Calculated properties

Task: estimate the r2SCAN result for Ta3Ru4Rh2B6 in P1.
Answer: ΔE_f -0.6 eV atom⁻¹